DFT results

Task: estimate the r2SCAN + one-dimensional multiphonon theory with HSE06 coupling result for a vacancy of O next to a vacancy of Zr in HfZrO4 in Pc (on the O site with 2 Hf + 1 Zr neighbours at a mean 2.11 Å, net spin 1 μB at charge +1 and 0 μB at charge 0, in a metastable form at charge 0) (remark: other routes probably dominate; such values missed their lab check badly, and real capture can be far faster).
Answer: direct non-radiative multiphonon capture cross-section for electrons at 300 K, defect initially in charge state +1 1.8e-23 cm²

Task: estimate the DD-r2SCAN + one-dimensional multiphonon theory with HSE06 coupling result for Ag on Sn's site in rutile SnO2 in P42/mnm (net spin 2 μB at charge -1 and 1 μB at charge -2) (remark: depends on where the coupling is taken; such values missed their lab check badly, and real capture can be far faster).
Answer: direct non-radiative multiphonon capture cross-section for electrons at 300 K, defect initially in charge state -1 1e-17 cm²